Calculated properties

TM run on monoclinic Mo3WPt8 [C2/m, monoclinic] (remark: doubtful: it includes the strain energy of another functional's geometry) finished: WPt2–MoPt2 mixing energy (Immm endmembers as reference) = -0.910 meV/atom